First-principles data

formula; symmetry; theory; result
scandium nickel germanide (ScNi6Ge6); No. 191; DFT (r2SCAN); ΔEf -0.4 eV/atom
Zr2CuAl3; Cm; DFT (r2SCAN); "number of electrons in occupied 4d states per Zr atom 3.2; mean energy of the filled zirconium 4d states measured from the Fermi level -1.88 eV; number of electrons in occupied 3d states per Cu atom 9.7; mean energy of the filled copper 3d states measured from the Fermi level -3.50 eV; number of electrons in occupied 3p states per Al atom 2.4; mean energy of the filled aluminum 3p states measured from the Fermi level -2.91 eV"
intermetallic HfRhZnAl; No. 216; DFT (r2SCAN); "average atomic basin volume of hafnium from Bader analysis 13.3 Å3; average atomic basin volume of rhodium from Bader analysis 24.0 Å3; average atomic basin volume of zinc from Bader analysis 15.5 Å3; average atomic basin volume of aluminum from Bader analysis 9.4 Å3"
C4H2BrIN2; Pnma; r²SCAN+rVV10; "average atomic basin volume of carbon from Bader analysis 8.9 Å3; average atomic basin volume of hydrogen from Bader analysis 5.6 Å3; average atomic basin volume of nitrogen from Bader analysis 15.7 Å3; average atomic basin volume of iodine from Bader analysis 43.0 Å3; average atomic basin volume of bromine from Bader analysis 35.7 Å3"
thallium rhenium bromide (TlReBr6); No. 15; r²SCAN+rVV10; "magnetization 0.097 T; spin polarization at the Fermi level 100 %"
intermetallic TiAu; No. 123; DFT (r2SCAN); "C11 218 GPa; C12 88.4 GPa; C13 134 GPa; C33 217 GPa; C44 87.4 GPa; C66 38.7 GPa"
intermetallic HfPt6Sn; No. 123; DFT (r2SCAN); theoretical band gap including spin-orbit coupling 0.00 eV
Ge3 Ir4 La2 Sb1; No. 115; DFT (r2SCAN); "color coordinate L* 74; a* (CIELAB colour) -2; CIE 1976 b* coordinate 5; C* (CIELAB color) 5"